Simulation summary

According to binary-encounter-Bethe (BEB) theory on G0W0 levels//ωB97X-D3(BJ), gaseous H2O2 (name: hydrogen peroxide) (remark: not checked against measurements) has a ⟨σ_ion v⟩ for Maxwellian electrons at kT_e = 2 eV of 3.9e-17 m³/s, a ⟨σ_ion v⟩ for Maxwellian electrons at kT_e = 3 eV of 4.2e-16 m³/s, a ⟨σ_ion v⟩ for Maxwellian electrons at kT_e = 5 eV of 3.5e-15 m³/s and a ⟨σ_ion v⟩ for Maxwellian electrons at kT_e = 10 eV of 2.2e-14 m³/s.
At the DD-r2SCAN level, Zr on Mg's site in MgO in Fm-3m (net spin 1 μB at charge +1 and 2 μB at charge 0) (remark: the carrier changes its orbital on the way; from an extrapolated curve; such barriers missed their lab check, and real ones can be far lower) shows a classical electron capture barrier at charge +1 from the configuration coordinate diagram of 0.02 eV.
At the r2SCAN+rVV10 level, the reaction Ti-O + HCl → Ti-Cl + H-O of one molecule with one Ti-O bond in TiO2 in the amorphous state (at one 1.92 Å bond picked for a low transition state, with the attacked Ti bonded to 5 O, and the leaving O to 3 Ti at angles of 101° and 131° to the bond) (remark: not checked against measurements; a learned potential made the glass; the search is unsure in glasses with a metal) shows a pre-reactive complex energy relative to the separated reactants (free molecule and empty glass) of 0.28 eV.
According to r2SCAN+rVV10, the band of the bend of GeH bonded to three Ge (2 modes per cell) beside the reacting site before the step SiH4(g) → SiH3* + H* (at two bonded surface atoms (bare Ge and bare Ge)) on Ge(110) slab with H atoms on the remaining surface sites (1.4 nm² cell) (remark: not checked against measurements) has an IR intensity per cell from the dynamic dipole normal to the surface of 1.5 km/mol.
At the r2SCAN level, the C(N)-H(i) complex in aluminum nitride (charge +1, Cs symmetry) shows a C–H bond length at the defect of 1.101 angstrom and a total spin magnetic moment of 1 μ_B.
At the harmonic transition-state theory on RPBE//rev-vdW-DF2 level, the reaction AlH3(N(CH3)3)* → AlH3* + N(CH3)3* on Ru(0001) precovered with 11.8 F per nm² (1.02 nm² cell) (remark: any barrier to entering the layer is left out; only an estimate, as no saddle converged; may be too fast, as any rise to the separated fragments isn't counted) shows a log10 of the reactive sticking coefficient at 300 °C, neglecting site blocking by the layer of 0.0.
At the r2SCAN level, an In atom (bonded to 5 O; 3.60 Å from the defect) at interstitial H (charge +1; as a hydroxyl; nearest metals In at 2.5 Å, Zn at 2.5 Å, In at 2.6 Å, In at 2.8 Å and In at 3.0 Å) in amorphous In-Ga-Zn oxide (In:Ga:Zn = 4:1:1) (remark: such values missed their lab check, which had only other elements; a learned potential made the glass; the sign means little, as η is near 1) shows a ¹¹⁵In NQCC (C_Q) of 192 MHz and a quadrupolar asymmetry of 0.92.
At the r2SCAN level, a Cd(Si) center in niobium disilicide in P6222 (remark: not checked against measurements) shows a Cd impurity formation energy, referenced to bulk Cd and bulk Si of 2.18 eV.
At the r2SCAN level, O vacancy with 2 added F atoms near the amorphous HfO2/amorphous InGaZnO4 interface (2.0 Å into the amorphous InGaZnO4 from interface 2) (remark: one site in one model; shallow levels aren't counted; the defect moves or rebonds away from this site) shows a lowest-formation-energy charge state with the Fermi level at the valence band edge of amorphous InGaZnO4 of 2 e and a stable charge state at the CBM of amorphous InGaZnO4 of 0.00 e.
According to PBEsol, the band of the rock of CH3 bonded to Al (the 2nd highest in wavenumber of 3 such; 4 modes per cell) at the reacting site after the step O-SiMe3* + Al2Me6 → O-Al2Me5* + SiMe4 (earlier: SiMe3(NMe2) binds at O-H and loses NMe2 as HNMe2) on hydroxyl-terminated α-Al2O3(0001) (15.3 μ-OH/nm²) (1.4 nm² cell) (remark: not checked against measurements; the product may have lower forms; rough, from few k-points) has a per-cell infrared absorption intensity summed over x and y in the surface plane of 420 km/mol.
At the HSE06 level, a Si vacancy near the interface in a HfO2/SiO2/Si(001) stack (3.0 Å into the Si from interface 1, the upper (001) face of Si against SiO2, at a site bonded to 4 Si) (remark: one site in one model; a nearby site is lower; a lower state of another sort isn't counted; not converged with the cell's size; this method missed its lab check) shows a thermodynamic transition level ε(-1/-2) relative to the Si valence band maximum of 0.95 eV, a trap level depth E_c − E_t for the -1/-2 transition, relative to E_c of silicon of 0.17 eV, a Fermi level above the amorphous SiO2 VBM at which charge states -1 and -2 have equal formation energy of 4.91 eV, a CTL (-1/-2) depth below the a-SiO2 CBM of 2.56 eV, a Fermi level above the amorphous HfO2 VBM at which charge states -1 and -2 have equal formation energy of 4.16 eV and a CTL (-1/-2) depth below the a-HfO2 CBM of 1.40 eV.
According to r2SCAN ΔSCF, an In atom (neighbours O at 2.10, 2.12, 2.13, 2.13 and 2.20 Å; nearest metal Ga at 2.95 Å; 2.36 Å from the defect) at an O vacancy (charge +2; the missing O was bonded to 1 In and 2 Ga; nearest metals Ga at 1.9 Å, Ga at 2.1 Å, In at 2.4 Å, In at 3.4 Å and In at 3.6 Å) in a-In-Ga-O (cation ratio In:Ga = 1:1) (remark: not checked against measurements; a learned potential made the glass; without the cell's charged background, about 0.2 eV higher per unit of positive charge) has a core-electron binding energy shift ΔCEBE of In 3d from the In mean in the defect-free film of 0.62 eV.